WC gives AgAlS2 (P42/m) (remark: doubtful: it relaxed to a cell whose proportions differ from the given one's by over 8%) a conduction-band effective mass of 0.91 mₑ.